1. MgS (space group P42/mnm, #136): r²SCAN lowest zone-center optical phonon frequency (negative if imaginary) 45.91 1/cm, orientation-averaged phonon thermal conductivity at room temperature 20.42 W/m·K, basal-plane (⊥ c) lattice thermal conductivity at room temperature 18.09 W/m·K, c-axis κ_lat at room temperature 25.08 W/m·K, directionally averaged lattice thermal conductivity at room temperature without isotope scattering 21.16 W/m·K
2. Rb2SF4Br2 (space group I4/mmm, #139): GGA-PBEsol lowest zone-center optical phonon frequency (negative if imaginary) 15.37 1/cm, ε∞ (isotropic average) 4.023, polarization-averaged long-wavelength refractive index 2.006
3. MnCoSi4 (space group P4/mmm, #123): GGA-PBEsol lowest zone-center optical phonon frequency (negative if imaginary) 100.6 1/cm
4. Sc2ZrIn (space group P4/mmm, #123): LDA lowest zone-center optical phonon frequency (negative if imaginary) 108.0 1/cm
5. Ga3Al3N2As4 (space group P3m1, #156), lattice parameters set to In3Al3N2As4 values: GGA-PBEsol lowest zone-center optical phonon frequency (negative if imaginary) 27.70 1/cm
6. MgGa2SnO6 (space group R3, #146): MACE-MPA-0 (machine-learned potential) lowest zone-center optical phonon frequency (negative if imaginary) 146.3 1/cm
7. TeS2 (space group R-3m, #166), (0001) biaxial strain, ε = -3%: vdW-DF3-opt2 lowest zone-center optical phonon frequency (negative if imaginary) 126.9 1/cm
8. Sn7STe6 (space group R-3m): PET-OMAD-S (machine-learned potential) lowest zone-center optical phonon frequency (negative if imaginary) 18.76 1/cm